DFT results

β-Ga2O3, vacancy on the O sublattice, fourfold O site, neutral, 1e20 defects/cm³
functional: r2SCAN + T-matrix and Boltzmann transport
remark: this method missed its lab check; a lower structure may have been missed; this charge state may not be the stable one
defect contribution to the mean phonon scattering rate at 1.5 THz: 5.8 ns⁻¹
defect contribution to the mean phonon scattering rate at 2 THz: 60 ns⁻¹
defect contribution to the mean phonon scattering rate at 3 THz: 99 ns⁻¹
defect contribution to the mean phonon scattering rate at 4 THz: 67 ns⁻¹
defect contribution to the mean phonon scattering rate at 6 THz: 50 ns⁻¹

zinc blende GeSi, La dopant on a Ge site, ordered model, charge -1, La relaxed off the site, like an interstitial beside a vacancy, no free-carrier scattering, 1e20 defects/cm³
functional: r2SCAN + T-matrix and Boltzmann transport
remark: this method missed its lab check on dopants that give free carriers; the real, disordered material conducts heat much less well; rough, as an atom is too loosely held to be harmonic
defect contribution to the mean phonon scattering rate at 0.5 THz: 0.23 ns⁻¹
defect contribution to the mean phonon scattering rate at 1 THz: 100 ns⁻¹
defect contribution to the mean phonon scattering rate at 1.5 THz: 170 ns⁻¹
defect contribution to the mean phonon scattering rate at 2 THz: 210 ns⁻¹
defect contribution to the mean phonon scattering rate at 3 THz: 160 ns⁻¹
defect contribution to the mean phonon scattering rate at 4 THz: 140 ns⁻¹

wurtzite BeO (P63mc), B on Be's site, charge +1, no free-carrier scattering, 1e20 defects/cm³
functional: r2SCAN + T-matrix and Boltzmann transport
remark: this method missed its lab check on dopants that give free carriers; the defect's scattering is probably a little low
defect contribution to the mean phonon scattering rate at 3 THz: 0.035 ns⁻¹
defect contribution to the mean phonon scattering rate at 4 THz: 0.15 ns⁻¹
defect contribution to the mean phonon scattering rate at 6 THz: 1.2 ns⁻¹
defect contribution to the mean phonon scattering rate at 8 THz: 5.3 ns⁻¹
defect contribution to the mean phonon scattering rate at 12 THz: 42 ns⁻¹
defect contribution to the mean phonon scattering rate at 16 THz: 100 ns⁻¹

cubic AlAs, B dopant on an Al site, neutral, 1e20 defects/cm³
functional: HSE06 (partly with r2SCAN force constants) + T-matrix and Boltzmann transport
remark: the same calculation in r2SCAN missed its lab check
defect contribution to the mean phonon scattering rate at 0.5 THz: 0.0082 ns⁻¹
defect contribution to the mean phonon scattering rate at 1 THz: 0.15 ns⁻¹
defect contribution to the mean phonon scattering rate at 1.5 THz: 1.0 ns⁻¹
defect contribution to the mean phonon scattering rate at 2 THz: 5.0 ns⁻¹
defect contribution to the mean phonon scattering rate at 3 THz: 46 ns⁻¹
defect contribution to the mean phonon scattering rate at 4 THz: 81 ns⁻¹

rutile SnO2, As dopant on a Sn site, charge +1, no free-carrier scattering, 1e20 defects/cm³
functional: HSE06 (partly with r2SCAN force constants) + T-matrix and Boltzmann transport
remark: the same calculation in r2SCAN missed its lab check on dopants that give free carriers; the defect's scattering is probably a little low
defect contribution to the mean phonon scattering rate at 1.5 THz: 0.36 ns⁻¹
defect contribution to the mean phonon scattering rate at 2 THz: 1.3 ns⁻¹
defect contribution to the mean phonon scattering rate at 3 THz: 14 ns⁻¹
defect contribution to the mean phonon scattering rate at 4 THz: 41 ns⁻¹
defect contribution to the mean phonon scattering rate at 6 THz: 69 ns⁻¹
defect contribution to the mean phonon scattering rate at 8 THz: 92 ns⁻¹

C (Fd-3m), Rh on C's site, charge +1, no free-carrier scattering, 1e20 defects/cm³
functional: r2SCAN + T-matrix and Boltzmann transport
remark: this method missed its lab check on dopants that give free carriers
defect contribution to the mean phonon scattering rate at 4 THz: 7.1 ns⁻¹
defect contribution to the mean phonon scattering rate at 6 THz: 880 ns⁻¹
defect contribution to the mean phonon scattering rate at 8 THz: 110 ns⁻¹
defect contribution to the mean phonon scattering rate at 12 THz: 46 ns⁻¹
defect contribution to the mean phonon scattering rate at 16 THz: 83 ns⁻¹
defect contribution to the mean phonon scattering rate at 24 THz: 100 ns⁻¹

zinc blende AlP, Sb dopant on an Al site, charge +2, no free-carrier scattering, 1e20 defects/cm³
functional: HSE06 (partly with r2SCAN force constants) + T-matrix and Boltzmann transport
remark: the same calculation in r2SCAN missed its lab check on dopants that give free carriers; the defect's scattering is probably a little low
defect contribution to the mean phonon scattering rate at 1 THz: 0.53 ns⁻¹
defect contribution to the mean phonon scattering rate at 1.5 THz: 3.9 ns⁻¹
defect contribution to the mean phonon scattering rate at 2 THz: 23 ns⁻¹
defect contribution to the mean phonon scattering rate at 3 THz: 210 ns⁻¹
defect contribution to the mean phonon scattering rate at 4 THz: 93 ns⁻¹
defect contribution to the mean phonon scattering rate at 6 THz: 60 ns⁻¹

zinc blende GaAs, interstitial W, neutral, 1e20 defects/cm³
functional: HSE06 (partly with r2SCAN force constants) + T-matrix and Boltzmann transport
remark: the same calculation in r2SCAN missed its lab check; from a small supercell, whose images affect the defect strongly
defect contribution to the mean phonon scattering rate at 0.5 THz: 0.12 ns⁻¹
defect contribution to the mean phonon scattering rate at 1 THz: 3.0 ns⁻¹
defect contribution to the mean phonon scattering rate at 1.5 THz: 38 ns⁻¹
defect contribution to the mean phonon scattering rate at 2 THz: 160 ns⁻¹
defect contribution to the mean phonon scattering rate at 3 THz: 110 ns⁻¹
defect contribution to the mean phonon scattering rate at 4 THz: 46 ns⁻¹

c-Si, substitutional Br impurity, charge +1, no free-carrier scattering, 1e20 defects/cm³
functional: PBEsol (partly with r2SCAN force constants) + T-matrix and Boltzmann transport
remark: the same calculation in r2SCAN missed its lab check on dopants that give free carriers; rough, as its electronic state depends on the k-points
defect contribution to the mean phonon scattering rate at 1 THz: 0.80 ns⁻¹
defect contribution to the mean phonon scattering rate at 1.5 THz: 7.0 ns⁻¹
defect contribution to the mean phonon scattering rate at 2 THz: 310 ns⁻¹
defect contribution to the mean phonon scattering rate at 3 THz: 140 ns⁻¹
defect contribution to the mean phonon scattering rate at 4 THz: 150 ns⁻¹
defect contribution to the mean phonon scattering rate at 6 THz: 120 ns⁻¹

cubic BP, Mo dopant on a B site, charge -1, no free-carrier scattering, 1e20 defects/cm³
functional: r2SCAN + T-matrix and Boltzmann transport
remark: this method missed its lab check on dopants that give free carriers
defect contribution to the mean phonon scattering rate at 1.5 THz: 0.42 ns⁻¹
defect contribution to the mean phonon scattering rate at 2 THz: 1.6 ns⁻¹
defect contribution to the mean phonon scattering rate at 3 THz: 22 ns⁻¹
defect contribution to the mean phonon scattering rate at 4 THz: 600 ns⁻¹
defect contribution to the mean phonon scattering rate at 6 THz: 86 ns⁻¹
defect contribution to the mean phonon scattering rate at 8 THz: 150 ns⁻¹

w-AlN, interstitial Fe, charge +1, 3 unpaired electrons, no free-carrier scattering, 1e20 defects/cm³
functional: r2SCAN + T-matrix and Boltzmann transport
remark: this method missed its lab check on dopants that give free carriers; the defect's scattering is probably a little low; leaves out scattering by the defect's spin or reorientation
defect contribution to the mean phonon scattering rate at 2 THz: 0.85 ns⁻¹
defect contribution to the mean phonon scattering rate at 3 THz: 6.1 ns⁻¹
defect contribution to the mean phonon scattering rate at 4 THz: 38 ns⁻¹
defect contribution to the mean phonon scattering rate at 6 THz: 200 ns⁻¹
defect contribution to the mean phonon scattering rate at 8 THz: 120 ns⁻¹
defect contribution to the mean phonon scattering rate at 12 THz: 140 ns⁻¹

beta-SiC, Mo dopant on a C site, charge +2, Mo relaxed off the site, no free-carrier scattering, 1e20 defects/cm³
functional: r2SCAN + T-matrix and Boltzmann transport
remark: this method missed its lab check on dopants that give free carriers; the defect's scattering is probably a little low
defect contribution to the mean phonon scattering rate at 2 THz: 1.6 ns⁻¹
defect contribution to the mean phonon scattering rate at 3 THz: 31 ns⁻¹
defect contribution to the mean phonon scattering rate at 4 THz: 480 ns⁻¹
defect contribution to the mean phonon scattering rate at 6 THz: 170 ns⁻¹
defect contribution to the mean phonon scattering rate at 8 THz: 190 ns⁻¹
defect contribution to the mean phonon scattering rate at 12 THz: 150 ns⁻¹

zinc blende InP (F-43m), interstitial Mg, charge +2, no free-carrier scattering, 1e20 defects/cm³
functional: PBEsol (partly with r2SCAN force constants) + T-matrix and Boltzmann transport
remark: the same calculation in r2SCAN missed its lab check on dopants that give free carriers; the defect's scattering is probably a little low
defect contribution to the mean phonon scattering rate at 0.5 THz: 0.022 ns⁻¹
defect contribution to the mean phonon scattering rate at 1 THz: 0.84 ns⁻¹
defect contribution to the mean phonon scattering rate at 1.5 THz: 22 ns⁻¹
defect contribution to the mean phonon scattering rate at 2 THz: 72 ns⁻¹
defect contribution to the mean phonon scattering rate at 3 THz: 30 ns⁻¹

zinc blende GaP, Zn dopant on a Ga site, charge -1, no free-carrier scattering, 1e20 defects/cm³
functional: r2SCAN + T-matrix and Boltzmann transport
remark: this method missed its lab check on dopants that give free carriers; the defect's scattering is probably a little low
defect contribution to the mean phonon scattering rate at 0.5 THz: 0.0010 ns⁻¹
defect contribution to the mean phonon scattering rate at 1 THz: 0.017 ns⁻¹
defect contribution to the mean phonon scattering rate at 1.5 THz: 0.097 ns⁻¹
defect contribution to the mean phonon scattering rate at 2 THz: 0.50 ns⁻¹
defect contribution to the mean phonon scattering rate at 3 THz: 7.9 ns⁻¹

wurtzite GaN (P63mc), Cr on Ga's site, charge +1, 2 unpaired electrons, no free-carrier scattering, 1e20 defects/cm³
functional: r2SCAN + T-matrix and Boltzmann transport
remark: this method missed its lab check on dopants that give free carriers; the defect's scattering is probably a little low; leaves out scattering by the defect's spin or reorientation; the change in the bonds probably reaches beyond the atoms calculated
defect contribution to the mean phonon scattering rate at 1 THz: 0.010 ns⁻¹
defect contribution to the mean phonon scattering rate at 1.5 THz: 0.057 ns⁻¹
defect contribution to the mean phonon scattering rate at 2 THz: 0.20 ns⁻¹
defect contribution to the mean phonon scattering rate at 3 THz: 1.1 ns⁻¹
defect contribution to the mean phonon scattering rate at 4 THz: 4.1 ns⁻¹
defect contribution to the mean phonon scattering rate at 6 THz: 20 ns⁻¹

zinc blende ZnSe, Mg dopant on a Zn site, neutral, 1e20 defects/cm³
functional: HSE06 (partly with r2SCAN force constants) + T-matrix and Boltzmann transport
remark: the same calculation in r2SCAN missed its lab check
defect contribution to the mean phonon scattering rate at 0.5 THz: 0.013 ns⁻¹
defect contribution to the mean phonon scattering rate at 1 THz: 0.23 ns⁻¹
defect contribution to the mean phonon scattering rate at 1.5 THz: 2.1 ns⁻¹
defect contribution to the mean phonon scattering rate at 2 THz: 8.5 ns⁻¹
defect contribution to the mean phonon scattering rate at 3 THz: 23 ns⁻¹

monoclinic HfO2 (P21/c), Ta on Hf's site, charge +1, no free-carrier scattering, 1e20 defects/cm³
functional: HSE06 (partly with r2SCAN force constants) + T-matrix and Boltzmann transport
remark: the same calculation in r2SCAN missed its lab check on dopants that give free carriers; the defect's scattering is probably a little low; the change in the bonds probably reaches beyond the atoms calculated; the host's anharmonic force constants fit less well than usual
defect contribution to the mean phonon scattering rate at 1.5 THz: 0.18 ns⁻¹
defect contribution to the mean phonon scattering rate at 2 THz: 0.67 ns⁻¹
defect contribution to the mean phonon scattering rate at 3 THz: 5.0 ns⁻¹
defect contribution to the mean phonon scattering rate at 4 THz: 11 ns⁻¹
defect contribution to the mean phonon scattering rate at 6 THz: 15 ns⁻¹
defect contribution to the mean phonon scattering rate at 8 THz: 31 ns⁻¹

ZnInGaO4 (R3m), vacancy on In's site, ordered model, charge -3, no free-carrier scattering, 1e20 defects/cm³
functional: r2SCAN + T-matrix and Boltzmann transport
remark: this method missed its lab check on dopants that give free carriers; the defect's scattering is probably a little low; the real, disordered material conducts heat much less well; a lower structure may have been missed; this charge state may not be the stable one
defect contribution to the mean phonon scattering rate at 0.5 THz: 0.20 ns⁻¹
defect contribution to the mean phonon scattering rate at 1 THz: 2.7 ns⁻¹
defect contribution to the mean phonon scattering rate at 1.5 THz: 12 ns⁻¹
defect contribution to the mean phonon scattering rate at 2 THz: 31 ns⁻¹
defect contribution to the mean phonon scattering rate at 3 THz: 120 ns⁻¹
defect contribution to the mean phonon scattering rate at 4 THz: 130 ns⁻¹

monoclinic ZrO2 (P21/c), Sb on Zr's site, charge +1, no free-carrier scattering, 1e20 defects/cm³
functional: r2SCAN + T-matrix and Boltzmann transport
remark: this method missed its lab check on dopants that give free carriers; the defect's scattering is probably a little low; the host's anharmonic force constants fit less well than usual
defect contribution to the mean phonon scattering rate at 1.5 THz: 13 ns⁻¹
defect contribution to the mean phonon scattering rate at 2 THz: 110 ns⁻¹
defect contribution to the mean phonon scattering rate at 3 THz: 50 ns⁻¹
defect contribution to the mean phonon scattering rate at 4 THz: 52 ns⁻¹
defect contribution to the mean phonon scattering rate at 6 THz: 62 ns⁻¹
defect contribution to the mean phonon scattering rate at 8 THz: 85 ns⁻¹

B1 MgO, vacancy on the O sublattice, charge +2, no free-carrier scattering, 1e20 defects/cm³
functional: PBEsol (partly with r2SCAN force constants) + T-matrix and Boltzmann transport
remark: the same calculation in r2SCAN missed its lab check on dopants that give free carriers; the defect's scattering is probably a little low; a lower structure may have been missed; this charge state may not be the stable one
defect contribution to the mean phonon scattering rate at 2 THz: 1.6 ns⁻¹
defect contribution to the mean phonon scattering rate at 3 THz: 7.4 ns⁻¹
defect contribution to the mean phonon scattering rate at 4 THz: 17 ns⁻¹
defect contribution to the mean phonon scattering rate at 6 THz: 58 ns⁻¹
defect contribution to the mean phonon scattering rate at 8 THz: 150 ns⁻¹
defect contribution to the mean phonon scattering rate at 12 THz: 170 ns⁻¹

zinc blende BAs, Ti dopant on a B site, neutral, 1 unpaired electron, Ti relaxed off the site, like an interstitial beside a vacancy, 1e20 defects/cm³
functional: PBEsol (partly with r2SCAN force constants) + T-matrix and Boltzmann transport
remark: the same calculation in r2SCAN missed its lab check; leaves out scattering by the defect's spin or reorientation; rough, as its electronic state depends on the k-points; sensitive to a small gap between the defect's levels
defect contribution to the mean phonon scattering rate at 1.5 THz: 5.3 ns⁻¹
defect contribution to the mean phonon scattering rate at 2 THz: 69 ns⁻¹
defect contribution to the mean phonon scattering rate at 3 THz: 150 ns⁻¹
defect contribution to the mean phonon scattering rate at 4 THz: 130 ns⁻¹
defect contribution to the mean phonon scattering rate at 6 THz: 150 ns⁻¹
defect contribution to the mean phonon scattering rate at 8 THz: 98 ns⁻¹

cubic InAs (F-43m), Ge dopant on an In site, charge +1, no free-carrier scattering, 1e20 defects/cm³
functional: r2SCAN + T-matrix and Boltzmann transport
remark: this method missed its lab check on dopants that give free carriers; the defect's scattering is probably a little low; the host's gap nearly or wholly closes in this functional
defect contribution to the mean phonon scattering rate at 0.5 THz: 0.028 ns⁻¹
defect contribution to the mean phonon scattering rate at 1 THz: 0.99 ns⁻¹
defect contribution to the mean phonon scattering rate at 1.5 THz: 18 ns⁻¹
defect contribution to the mean phonon scattering rate at 2 THz: 54 ns⁻¹

cubic BN (F-43m), Zr dopant on a B site, charge +1, no free-carrier scattering, 1e20 defects/cm³
functional: r2SCAN + T-matrix and Boltzmann transport
remark: this method missed its lab check on dopants that give free carriers; the defect's scattering is probably a little low
defect contribution to the mean phonon scattering rate at 3 THz: 8.0 ns⁻¹
defect contribution to the mean phonon scattering rate at 4 THz: 210 ns⁻¹
defect contribution to the mean phonon scattering rate at 6 THz: 130 ns⁻¹
defect contribution to the mean phonon scattering rate at 8 THz: 73 ns⁻¹
defect contribution to the mean phonon scattering rate at 12 THz: 110 ns⁻¹
defect contribution to the mean phonon scattering rate at 16 THz: 130 ns⁻¹

bixbyite In2O3 (Ia-3), interstitial Al, charge +3, no free-carrier scattering, 1e20 defects/cm³
functional: HSE06 (partly with r2SCAN force constants) + T-matrix and Boltzmann transport
remark: the same calculation in r2SCAN missed its lab check on dopants that give free carriers; the defect's scattering is probably a little low
defect contribution to the mean phonon scattering rate at 0.5 THz: 0.26 ns⁻¹
defect contribution to the mean phonon scattering rate at 1 THz: 5.6 ns⁻¹
defect contribution to the mean phonon scattering rate at 1.5 THz: 51 ns⁻¹
defect contribution to the mean phonon scattering rate at 2 THz: 110 ns⁻¹
defect contribution to the mean phonon scattering rate at 3 THz: 150 ns⁻¹
defect contribution to the mean phonon scattering rate at 4 THz: 150 ns⁻¹